Computed values

compound, space group, method, result
K2MgHgF6, Fm-3m, HSE06 hybrid DFT, calculated bandgap 5.15 eV
rhombohedral AlCu₂Sr, "R3m, No. 160", r2SCAN meta-GGA, perceptual lightness L* 82; colour parameter a* -5; b* 10; C* 12